DFT results

beta-iron tetraphosphide [C2/c], (010)-oriented surface, terminated by FeP2 over 2 P by DFT-r2SCAN → surface energy per unit area 1.65 J m⁻²
Fe1 Zr3 [C2/m], (001)-oriented surface, terminated by Zr over Zr and Fe by DFT-r2SCAN → surface energy per unit area 1.71 J m⁻²
La5 O7 S6 V3 [Pmmn], (011)-oriented surface, terminated by LaOS over O by DFT-r2SCAN → surface energy per unit area 0.86 J m⁻²
monoclinic InPO4·2H2O, (11-1)-oriented surface, terminated by half a layer of H over H (out of O2H), 2 O (out of O2H), half a layer of H and 3 O by DFT-r2SCAN → surface energy per unit area 0.49 J m⁻²
Co2 In1 Y2 [Cmmm], (010)-oriented surface, terminated by half a layer of In over Y by DFT-r2SCAN → surface energy per unit area 1.15 J m⁻²
Mn2B3 [Cmcm], (131) surface, ending in B over B and MnB by DFT-r2SCAN → surface energy per unit area 1.89 J m⁻²
B3 Mo2 [Cmcm], (110)-oriented surface, terminated by Mo over Mo and B by DFT-r2SCAN → surface energy per unit area 2.92 J m⁻²
ordered Ba0.5Ca0.5AgAs [P-3m1], (01-12)-oriented surface, terminated by Ag over As by r²SCAN+rVV10 → surface energy per unit area 0.87 J m⁻²
Ca5MgZn2 [I4/mcm], (110) surface, ending in half a plane of Ca2Mg2 over 2 Ca by DFT-r2SCAN → surface energy per unit area 0.72 J m⁻²
Ga2 Pd1 Y1 [Cmcm], (110)-oriented surface, terminated by Y over Pd by DFT-r2SCAN → surface energy per unit area 1.50 J m⁻²
In6 Ir1 Sr1 [Pmma], (011)-oriented surface, terminated by In over In and SrIn2 by DFT-r2SCAN → surface energy per unit area 0.77 J m⁻²
Rh2 Si2 Tb1 [I4/mmm], (001)-oriented surface, terminated by half a layer of Tb over Si by DFT-r2SCAN → surface energy per unit area 1.75 J m⁻²